Computed values

Q: What does MACE-MPA-0+D3(BJ) (machine-learned potential) give for Ca5OSe4 (I-4m2)?
A: The K_0 is 41 GPa.

Q: What does PET-MAD-S 1.6 (machine-learned potential) give for the W-Cu-Pt compound W2CuPt (P4/mmm, no. 123)?
A: The K_0 is 246 GPa.